Simulation summary

Task: estimate the harmonic transition-state theory on RPBE//rev-vdW-DF2 result for NH<sub>3</sub>* + O* -> NH<sub>2</sub>* + OH* on Mo (321) (remark: a lower minimum lies just before the saddle).
Answer: log10 of the forward rate constant in s⁻¹ at 200 °C, per site at unit coverages 7.0, log10 of the forward rate constant in s⁻¹ at 300 °C, per site at unit coverages 7.8 and log10 of the forward rate constant in s⁻¹ at 400 °C, per site at unit coverages 8.5

Task: estimate the harmonic transition-state theory on r2SCAN+rVV10//rev-vdW-DF2 result for the reaction Ru(C2H5)(Cp)* → Ru(C2H5)* + (Cp)* on Ru(0001) (remark: the same calculation in rev-vdW-DF2 missed its lab check on barriers).
Answer: log₁₀ of the forward rate constant k<sub>f</sub> (s⁻¹) at 200 °C 9.3, log₁₀ of the forward rate constant k<sub>f</sub> (s⁻¹) at 300 °C 10.1, log₁₀ of the forward rate constant k<sub>f</sub> (s⁻¹) at 400 °C 10.6 and log10 of the reverse rate constant in s⁻¹ at 300 °C, per site at unit coverages 3.2

Task: estimate the harmonic transition-state theory on rev-vdW-DF2 result for the reaction C2H6* → 2 CH3* on Si-terminated IrSi(011) (axes b < a < c) (remark: this method missed its lab check on barriers).
Answer: log₁₀ of the forward rate constant k<sub>f</sub> (s⁻¹) at 200 °C -9.4, log₁₀ of the forward rate constant k<sub>f</sub> (s⁻¹) at 300 °C -5.5, log₁₀ of the forward rate constant k<sub>f</sub> (s⁻¹) at 400 °C -2.7, log10 of the reverse rate constant in s⁻¹ at 300 °C, per site at unit coverages -13.2 and log10 of the reactive sticking probability at 300 °C -17.3

Q: What does harmonic transition-state theory on rev-vdW-DF2 give for the reaction CHNH* → CNH* + H* on Si-terminated MnP-type RhSi(011) (axes b < a < c) (remark: this method missed its lab check on barriers)?
A: The log₁₀ of the forward rate constant k<sub>f</sub> (s⁻¹) at 200 °C is 1.7, the log₁₀ of the forward rate constant k<sub>f</sub> (s⁻¹) at 300 °C is 3.7, the log₁₀ of the forward rate constant k<sub>f</sub> (s⁻¹) at 400 °C is 5.1 and the log10 of the reverse rate constant in s⁻¹ at 300 °C, per site at unit coverages is 8.4.

Task: estimate the harmonic transition-state theory on rev-vdW-DF2 result for the reaction Sc(acac)* → Sc(CH3C(O)CHC(CH2)O)* + H* on Sc/Si-terminated ScSi(010) (axes c < a < b) (acac: acetylacetonate) (remark: this method missed its lab check on barriers; the program warned about an electronic state; the barrier may be too low, as DFT didn't follow the whole path).
Answer: log₁₀ of the forward rate constant k<sub>f</sub> (s⁻¹) at 200 °C 5.5, log₁₀ of the forward rate constant k<sub>f</sub> (s⁻¹) at 300 °C 6.7, log₁₀ of the forward rate constant k<sub>f</sub> (s⁻¹) at 400 °C 7.6 and log10 of the reverse rate constant in s⁻¹ at 300 °C, per site at unit coverages 7.7

Task: estimate the harmonic transition-state theory on rev-vdW-DF2 result for the reaction Ti(N(CH3)2)2Cl2* → Ti(N(CH3)2)2Cl* + Cl* on Al-terminated Al3Ti(110) (remark: this method missed its lab check on barriers).
Answer: log₁₀ of the forward rate constant k<sub>f</sub> (s⁻¹) at 200 °C 7.7, log₁₀ of the forward rate constant k<sub>f</sub> (s⁻¹) at 300 °C 8.7, log₁₀ of the forward rate constant k<sub>f</sub> (s⁻¹) at 400 °C 9.4, log10 of the reverse rate constant in s⁻¹ at 300 °C, per site at unit coverages 8.1 and log10 of the reactive sticking probability at 300 °C 0.0

Q: What does harmonic transition-state theory on r2SCAN+rVV10//rev-vdW-DF2 give for the Langmuir–Hinshelwood step cyclo[C(CHCH<sub>3</sub>)CHCHCHCH](a) + O(a) → cyclo[C(CHCH<sub>2</sub>)CHCHCHCH](a) + OH(a) over Ni(111) (remark: the same calculation in rev-vdW-DF2 missed its lab check on barriers)?
A: The log10 of the forward rate constant in s⁻¹ at 200 °C, per site at unit coverages is 5.2, the log10 of the forward rate constant in s⁻¹ at 300 °C, per site at unit coverages is 6.5, the log10 of the forward rate constant in s⁻¹ at 400 °C, per site at unit coverages is 7.5 and the log10 of the reverse rate constant in s⁻¹ at 300 °C, per site at unit coverages is 3.0.

Task: estimate the harmonic transition-state theory on rev-vdW-DF2 result for the dissociation of adsorbed AlF<sub>2</sub>I into adsorbed AlF<sub>2</sub> and I on the Al/Ni-terminated NiAl(110) surface (remark: this method missed its lab check on barriers; a bond is so stretched that an adsorbate may be little more than its pieces).
Answer: log₁₀ of the forward rate constant k<sub>f</sub> (s⁻¹) at 200 °C 10.8, log₁₀ of the forward rate constant k<sub>f</sub> (s⁻¹) at 300 °C 11.1 and log₁₀ of the forward rate constant k<sub>f</sub> (s⁻¹) at 400 °C 11.3

Task: estimate the harmonic transition-state theory on optB88-vdW//rev-vdW-DF2 result for the adsorbate reaction SiCl* + H* ⟶ HCl* + Si* on the (111) surface of rhodium (remark: the same calculation in rev-vdW-DF2 missed its lab check on barriers; only an estimate, as no saddle converged).
Answer: log10 of the forward rate constant in s⁻¹ at 200 °C, per site at unit coverages -3.1, log10 of the forward rate constant in s⁻¹ at 300 °C, per site at unit coverages -0.1, log10 of the forward rate constant in s⁻¹ at 400 °C, per site at unit coverages 2.0 and log10 of the reverse rate constant in s⁻¹ at 300 °C, per site at unit coverages 11.9

Q: What does harmonic transition-state theory on optB88-vdW//rev-vdW-DF2 give for the reaction C2H2* + O* → CHC* + OH* on Ir(211) (remark: the same calculation in rev-vdW-DF2 missed its lab check on barriers)?
A: The log10 of the forward rate constant in s⁻¹ at 200 °C, per site at unit coverages is -6.3, the log10 of the forward rate constant in s⁻¹ at 300 °C, per site at unit coverages is -2.9, the log10 of the forward rate constant in s⁻¹ at 400 °C, per site at unit coverages is -0.4 and the log10 of the reverse rate constant in s⁻¹ at 300 °C, per site at unit coverages is -3.6.

Task: estimate the harmonic transition-state theory on rev-vdW-DF2 result for H transfer from adsorbed cyclo[CH(SiH)CHCHCHCH] to the Si-terminated PtSi(011) surface (indexed with b < a < c) to form adsorbed cyclo[CH(Si)CHCHCHCH] (remark: this method missed its lab check on barriers).
Answer: log₁₀ of the forward rate constant k<sub>f</sub> (s⁻¹) at 200 °C 8.8, log₁₀ of the forward rate constant k<sub>f</sub> (s⁻¹) at 300 °C 9.6, log₁₀ of the forward rate constant k<sub>f</sub> (s⁻¹) at 400 °C 10.1 and log10 of the reverse rate constant in s⁻¹ at 300 °C, per site at unit coverages 7.1

Task: estimate the harmonic transition-state theory on RPBE//rev-vdW-DF2 result for the surface reaction CH<sub>2</sub>CH(a) → C<sub>2</sub>H<sub>2</sub>(a) + H(a) on the N termination of ε-TaN(10-11) (remark: the barrier may be too low, as DFT didn't follow the whole path).
Answer: log₁₀ of the forward rate constant k<sub>f</sub> (s⁻¹) at 200 °C 10.6, log₁₀ of the forward rate constant k<sub>f</sub> (s⁻¹) at 300 °C 11.1, log₁₀ of the forward rate constant k<sub>f</sub> (s⁻¹) at 400 °C 11.5 and log10 of the reverse rate constant in s⁻¹ at 300 °C, per site at unit coverages 2.4

Task: estimate the harmonic transition-state theory on RPBE//rev-vdW-DF2 result for the elementary step *SiClOC(CH<sub>3</sub>)(CHC(CH<sub>3</sub>)(O)) → *acac + *SiCl over CoSi<sub>2</sub>(111) (Si-terminated) (acac: acetylacetonate).
Answer: log₁₀ of the forward rate constant k<sub>f</sub> (s⁻¹) at 200 °C 2.5, log₁₀ of the forward rate constant k<sub>f</sub> (s⁻¹) at 300 °C 4.4, log₁₀ of the forward rate constant k<sub>f</sub> (s⁻¹) at 400 °C 5.7 and log10 of the reverse rate constant in s⁻¹ at 300 °C, per site at unit coverages 0.4

Q: What does harmonic transition-state theory on r2SCAN+rVV10//rev-vdW-DF2 give for the reaction Ta(CH3)3Cl* → Ta(CH3)2Cl* + CH3* on Al-terminated Al3Ta(110) (remark: the same calculation in rev-vdW-DF2 missed its lab check on barriers)?
A: The log₁₀ of the forward rate constant k<sub>f</sub> (s⁻¹) at 200 °C is 6.3, the log₁₀ of the forward rate constant k<sub>f</sub> (s⁻¹) at 300 °C is 7.7, the log₁₀ of the forward rate constant k<sub>f</sub> (s⁻¹) at 400 °C is 8.6 and the log10 of the reverse rate constant in s⁻¹ at 300 °C, per site at unit coverages is 8.5.

Q: What does harmonic transition-state theory on RPBE//rev-vdW-DF2 give for the dissociation of adsorbed CHNH<sub>2</sub> into adsorbed CNH<sub>2</sub> and H on the Al/Rh-terminated RhAl(110) surface?
A: The log₁₀ of the forward rate constant k<sub>f</sub> (s⁻¹) at 200 °C is 6.1, the log₁₀ of the forward rate constant k<sub>f</sub> (s⁻¹) at 300 °C is 7.3, the log₁₀ of the forward rate constant k<sub>f</sub> (s⁻¹) at 400 °C is 8.2 and the log10 of the reverse rate constant in s⁻¹ at 300 °C, per site at unit coverages is 5.1.

Q: What does harmonic transition-state theory on rev-vdW-DF2 give for AlCl3* dissociation to AlCl2* + Cl* on the Al3Sc(111) surface exposing both Al and Sc (remark: this method missed its lab check on barriers)?
A: The log₁₀ of the forward rate constant k<sub>f</sub> (s⁻¹) at 200 °C is 11.8, the log₁₀ of the forward rate constant k<sub>f</sub> (s⁻¹) at 300 °C is 11.9, the log₁₀ of the forward rate constant k<sub>f</sub> (s⁻¹) at 400 °C is 12.0, the log10 of the reverse rate constant in s⁻¹ at 300 °C, per site at unit coverages is 9.8 and the log10 of the reactive sticking probability at 300 °C is 0.0.

Task: estimate the harmonic transition-state theory on optB88-vdW//rev-vdW-DF2 result for the reaction AlH3* + CuCl* → AlH3Cl* + Cu* on Al-terminated θ-CuAl2(001) (remark: the same calculation in rev-vdW-DF2 missed its lab check on barriers; the saddle is only one stage's, and another may be higher; DFT didn't follow the whole path).
Answer: log10 of the forward rate constant in s⁻¹ at 200 °C, per site at unit coverages 8.7, log10 of the forward rate constant in s⁻¹ at 300 °C, per site at unit coverages 9.5 and log10 of the forward rate constant in s⁻¹ at 400 °C, per site at unit coverages 10.1

Q: What does harmonic transition-state theory on r2SCAN+rVV10//rev-vdW-DF2 give for the reaction SiCl3I* → SiCl2I* + Cl* on Ni/Si-terminated NiSi(111) (remark: the same calculation in rev-vdW-DF2 missed its lab check on barriers)?
A: The log₁₀ of the forward rate constant k<sub>f</sub> (s⁻¹) at 200 °C is 4.2, the log₁₀ of the forward rate constant k<sub>f</sub> (s⁻¹) at 300 °C is 5.8, the log₁₀ of the forward rate constant k<sub>f</sub> (s⁻¹) at 400 °C is 7.0, the log10 of the reverse rate constant in s⁻¹ at 300 °C, per site at unit coverages is -9.9 and the log10 of the reactive sticking probability at 300 °C is -5.9.

Q: What does harmonic transition-state theory on rev-vdW-DF2 give for Mo(NH)Br<sub>3</sub>* → Mo(HBr)NBr<sub>2</sub>* on the Mo/N-terminated β-Mo<sub>2</sub>N(001) surface (remark: this method missed its lab check on barriers; the program warned about an electronic state)?
A: The log₁₀ of the forward rate constant k<sub>f</sub> (s⁻¹) at 200 °C is -13.1, the log₁₀ of the forward rate constant k<sub>f</sub> (s⁻¹) at 300 °C is -8.3 and the log₁₀ of the forward rate constant k<sub>f</sub> (s⁻¹) at 400 °C is -4.9.

Task: estimate the harmonic transition-state theory on optB88-vdW//rev-vdW-DF2 result for the reaction ZrCpCl2* → ZrCpCl* + Cl* on Si-terminated ZrSi2(021) (axes c < a < b) (remark: the same calculation in rev-vdW-DF2 missed its lab check on barriers).
Answer: log₁₀ of the forward rate constant k<sub>f</sub> (s⁻¹) at 200 °C 4.2, log₁₀ of the forward rate constant k<sub>f</sub> (s⁻¹) at 300 °C 5.7, log₁₀ of the forward rate constant k<sub>f</sub> (s⁻¹) at 400 °C 6.8 and log10 of the reverse rate constant in s⁻¹ at 300 °C, per site at unit coverages 7.0

Task: estimate the harmonic transition-state theory on r2SCAN+rVV10//rev-vdW-DF2 result for the reaction TiBr2* + H* → TiBr* + HBr* on Si-terminated TiSi(210) (axes b < c < a) (remark: the same calculation in rev-vdW-DF2 missed its lab check on barriers; the saddle is mainly another motion than the bond's breaking).
Answer: log10 of the forward rate constant in s⁻¹ at 200 °C, per site at unit coverages -12.4, log10 of the forward rate constant in s⁻¹ at 300 °C, per site at unit coverages -7.6, log10 of the forward rate constant in s⁻¹ at 400 °C, per site at unit coverages -4.3 and log10 of the reverse rate constant in s⁻¹ at 300 °C, per site at unit coverages 11.2

Q: What does harmonic transition-state theory on r2SCAN+rVV10//rev-vdW-DF2 give for the reaction SiN(CH3)2* + H* → HN(CH3)2* + Si* on Mo/Si-terminated tetragonal MoSi2(110) (remark: the same calculation in rev-vdW-DF2 missed its lab check on barriers)?
A: The log10 of the forward rate constant in s⁻¹ at 200 °C, per site at unit coverages is -1.7, the log10 of the forward rate constant in s⁻¹ at 300 °C, per site at unit coverages is 0.9, the log10 of the forward rate constant in s⁻¹ at 400 °C, per site at unit coverages is 2.7 and the log10 of the reverse rate constant in s⁻¹ at 300 °C, per site at unit coverages is -1.1.

Task: estimate the harmonic transition-state theory on rev-vdW-DF2 result for RuH(PF<sub>3</sub>)<sub>3</sub>* dissociation to Ru(PF<sub>3</sub>)<sub>3</sub>* + H* over the Ru/Si-terminated CsCl-type RuSi(110) slab (remark: this method missed its lab check on barriers).
Answer: log₁₀ of the forward rate constant k<sub>f</sub> (s⁻¹) at 200 °C 3.3, log₁₀ of the forward rate constant k<sub>f</sub> (s⁻¹) at 300 °C 5.2, log₁₀ of the forward rate constant k<sub>f</sub> (s⁻¹) at 400 °C 6.5 and log10 of the reverse rate constant in s⁻¹ at 300 °C, per site at unit coverages 5.5

Q: What does harmonic transition-state theory on RPBE//rev-vdW-DF2 give for the reaction C6H6* → cyclo[CCHCHCHCHCH]* + H* on Si-terminated C49-TiSi2(021) (axes a < c < b) (remark: the reactant is unbound in this method, so this means little)?
A: The log₁₀ of the forward rate constant k<sub>f</sub> (s⁻¹) at 200 °C is -1.9, the log₁₀ of the forward rate constant k<sub>f</sub> (s⁻¹) at 300 °C is 0.6 and the log₁₀ of the forward rate constant k<sub>f</sub> (s⁻¹) at 400 °C is 2.3.